Fe grown pseudomorphically on Cu(111) by RPBE (remark: the same calculation in r2SCAN+rVV10 missed its lab check on wetting) -> wetting energy per atom for monolayer 1 (relative to unstrained bulk metal, negative if wetting is favorable) 0.56 eV, energy per atom to add ML 2, referenced to strain-free bulk metal 0.02 eV, energy per atom to add ML 3, referenced to strain-free bulk metal 0.09 eV, energy per unit area to cover the bare substrate with one monolayer taken from the bulk metal 1.53 J m⁻², E$_b$ per atom at 1 ML vs. free atoms (positive = bound) 3.71 eV, energy per atom for the first ML to go subsurface, under the outermost substrate layer -0.24 eV
α-cristobalite SiO$_2$ (101) with silanol number α$_{OH}$ = 4.9 nm⁻² (single silanols), C atom (in C6H15HfO3; bonded to 3 H and C; one of 4 alike) of the adsorbed product of the step O-Hf(OiPr)3* + H2O → O-Hf(OH)(OiPr)2* + iPrOH (earlier: Hf(OiPr)4 monomer binds at O-H and loses OiPr as iPrOH), coverage 0.61 per nm² by HSE06 ΔSCF on r²SCAN+rVV10 geometries (remark: not checked against measurements; the product may have lower forms) -> core-level C 1s binding-energy shift (relative to C bonded to 3 H and C in gaseous Hf(OiPr)4) -0.12 eV
W (110), bare, HfCl4 adsorbed on a full inhibitor layer of benzotriazole (bound by benzotriazole → C6H5N3*; 2.0 per nm²), 1.48 nm² cell by optB88-vdW//r²SCAN+rVV10 (remark: not checked against measurements) -> molecular ΔE$_{ads}$ (negative for binding) -1.38 eV
the gas-phase dissociation ZnMe(SMe)⁻ → Zn(SMe)⁻ + CH3 by ωB97M-V//ωB97X-D3(BJ) (remark: not checked against measurements; the ion is at best metastable) -> reaction energy for dissociation at 0 K 1.44 eV
the reaction HCOOH* → HCOO* + H* on Rh(111) precovered with 6.0 CO per nm², 1.01 nm² cell by harmonic transition-state theory on optB88-vdW//rev-vdW-DF2 (remark: the same calculation in rev-vdW-DF2 missed its lab check on clean surfaces' barriers) -> base-10 logarithm of the forward reaction rate constant in s⁻¹ at 200 °C 7.7, base-10 logarithm of the forward reaction rate constant in s⁻¹ at 300 °C 8.4, base-10 logarithm of the forward reaction rate constant in s⁻¹ at 400 °C 9.0, log₁₀(k_−1/s⁻¹), reverse step, per site with θ = 1 for each reacting adsorbate, T = 300 °C 5.2
Ru interstitial in a-Si$_3$N$_4$, charge +4, Fermi level at mid-gap, mean over cells' lowest sites by r²SCAN+rVV10 on r²SCAN geometries (remark: not checked against measurements; a learned potential made the glass; charge or spin leaves the guest in some cells; the guest binds to a flaw of the glass in some cells) -> insertion energy relative to bulk Ru 8.41 eV, solution energy relative to an isolated Ru atom 1.74 eV
Ir (space group Fm-3m), Ti solute–vacancy exchange jump into a neighboring Ir site, 2.72 Å jump with fractional vector 0, 0.5, 0.5 by RPBE + a wind-force scattering model (remark: the same calculation in r2SCAN missed its lab check; its sign is often wrong in transition metals) -> electron-wind coefficient K = Z*$_{wind}$ ρ for current along the jump (negative for a push along the electron flow) 96 micro-ohm cm
Al$_2$Pt (311) (space group Fm-3m), outer planes as cut: Pt/Al/Al/Pt at depths of 0.0/0.4/1.3/1.8 Å by RPBE//rev-vdW-DF2 (remark: not checked against measurements) -> γ$_{surf}$ (at mid-range chemical potentials) 1.52 J m⁻²